DFT results

formula; symmetry; case; theory; remark; net magnetic moment μ [Bohr magnetons per atom]
NaRuF6; R-3; -0.5% biaxial strain in the (0001) plane; MS1; -; 0.38
Mn2Co3Al; Cmmm; +2.25% biaxial strain in the (100) plane; rev-vdW-DF2; -; 1.34
rhombohedral DyAlO3 (dysprosium orthoaluminate); R-3c; -; PBEsol+SOC; -; 0.98
Y3MoO6; R-3; -; HSE06; doubtful: the run may have ended in a false, metastable or unconverged electronic or spin state; 0.10
trigonal Bi2ErLi3; P-3m1; -; HSE06; -; 0.50
Nd2AuZnSi2; P-6m2; -; r2SCAN; -; 1.22
monoclinic VF4 (vanadium(IV) fluoride); P2_1/c; -; optB86b-vdW; -; 0.20
orthorhombic CoCaOS; Cmc2_1; applied [010]–[100] shear of +1.5%; HISS; -; 0.00
tetragonal NiNdSi3; I4mm; -; PBEsol+SOC; -; 0.64
Fe2Pd4CuPt; Cmmm; at 4 GPa; AM05; -; 0.95
cubic AlFe2Ge; Fm-3m; -; HSE06; -; 0.00
triclinic ZnAlGa2Fe8; P-1; -; HSE06; -; 1.76